the gas-phase dissociative ionization e⁻ + PMe2(iPr) → PMe2 + iPr⁺ + 2 e⁻ by ωB97M-V//ωB97X-D3(BJ) (remark: not checked against measurements) => thermochemical threshold at 0 K 10.17 eV
thermal ALD of CoSi2 on Si-terminated CoSi2(111) from Co(iPr-dad)2, then SiHCl3, then H2, doses: 10 Pa for 2 s then 100 Pa for 10 s then 100 Pa for 10 s, with 5 s purges, iPr-dad: 1,4-diisopropyl-1,4-diazabutadiene by a mean-field microkinetic model on optB88-vdW//rev-vdW-DF2 (worse than guessing on published processes) (remark: this model missed its lab check; growth from the precursor alone may be false; the model has no sink for the precursor's carbon, so any that stays limits growth; some by-products' volatility is assumed; self-limited growth, off the film's composition, with solid Si3N4 favoured) => net per-cycle Co growth at 400 °C 0.15 atoms/nm², net per-cycle Si growth at 400 °C 0.15 atoms/nm²
amorphous-phase InGaZnO₄, O atom (bonded to 2 Ga and 1 Zn; 3.53 Å from the defect) at an O vacancy holding two H (charge +2; as one H on metal and a hydroxyl; the missing O was bonded to 1 In and 2 Ga; nearest metals Ga at 1.9 Å, Ga at 2.1 Å, In at 2.3 Å, Zn at 2.9 Å and Zn at 3.1 Å) by DFT-r2SCAN (remark: such values missed their lab check; a learned potential made the glass; includes a lasting rearrangement of the glass) => C_Q(¹⁷O) 4.40 MHz, η (EFG) 0.37
free-standing (110) slab of tetragonal (P42/nmc) ZrO₂ with 6 cation layers, indexed with a = 3.6 Å, b = 3.6 Å, c = 5.2 Å, coverage of 2 HF per 26 Å² on each surface by r²SCAN+rVV10 (remark: not checked against measurements) => mean bond distance from surface F to its 2 nearest-neighbor cations 2.21 Å, average Bader charge of surface F_2c -0.78 e, average M–OH bond length for surface OH coordinated to 2 cations 2.17 Å, mean Bader charge qB of surface OH species shared by 2 metal centres -0.64 e
AlN(101̄0) with one NH₂ on each surface Al atom and one H on each surface N atom, Hf atom (in Cl3Hf; bonded to 3 Cl, and to 2 N of the surface) of the adsorbed product of the step N-H* + HfCl4 → N-HfCl3* + HCl, adsorbed at a surface density of 1.08 × 10¹⁴ per cm² by HSE06 ΔSCF on r²SCAN+rVV10 geometries (remark: its lab check passed, but had no case like this; its calibration, in a metal, may not carry over; the product may have lower forms; less sure for a transition metal in a compound) => Hf 4f7/2 XPS binding energy referred to the vacuum level of the surface before adsorption and calibrated to a single measured peak 20.54 eV
the reaction CFC(O)CCO* → CFCO* + CCO* on Cu(111) by rev-vdW-DF2 (remark: not checked against measurements) => energy of reaction with all species adsorbed separately 0.15 eV
the aqueous cleavage of the P-O bond of PO(OH)2-OSi(OH)3 (a cluster model of phosphosilicate glass) by F⁻, 3 further explicit waters, etchant at 1 mol/L, an alternative to the lowest path found, dissociative path by r²SCAN-D4/SMD//B3LYP-D4 (remark: this method missed its lab check; rough, as a constrained structure stands in for a saddle) => maximum Gibbs energy rise from the reactants or any minimum to a later transition state at 25 °C 145.6 kJ mol⁻¹
the reaction SiClN(CH3)2* → SiN(CH3)2* + Cl* on Si-terminated C49-TiSi2(021) (axes a < c < b) by rev-vdW-DF2 => Si–Cl distance in the transition state, breaking bond 2.39 Å, TS imaginary mode frequency with a frozen slab (absolute value) 68 cm^-1, net Bader charge on the adsorbate in the activated complex -0.34 e, ZPE correction to the forward barrier -0.04 eV
gas-phase dissociative ionization e⁻ + GeMe3(NEt2) → GeMe3 + NEt2⁺ (rearranged) + 2 e⁻ by B2GP-PLYP-D3(BJ)//ωB97X-D3(BJ) (remark: not checked against measurements) => thermochemical threshold at 0 K 8.31 eV
formation of Mo(NH)Br₂* and HBr* from Mo(NH)Br₃* and H* on the (001) facet of β-Mo₂N terminated by both molybdenum and nitrogen by rev-vdW-DF2 (remark: this method puts whole depositions too far uphill; the program warned about an electronic state) => energy of reaction with all species adsorbed separately 2.19 eV
surface-fluorinated β-Ga₂O₃(010), 11.6 F nm⁻², reaction GaH* + F* + H2(g) → GaH2* + HF(g) at a top Ga atom (originally bonded to 3 F and 2 O), in-plane supercell area: 1.37 nm2 by rev-vdW-DF2//r²SCAN+rVV10 (remark: not checked against measurements; a state may be metastable; the surface is metastable, as it has a lower form) => ΔE of ligand uptake 1.37 eV
V_O–2H complex near the interface of a-HfO₂ on a-InGaZnO₄, 2.4 Å deep in a-InGaZnO₄, measured from interface 1 by DFT-HSE06 (remark: one site in one model) => net spin magnetic moment in charge state 0 0.00 Bohr magnetons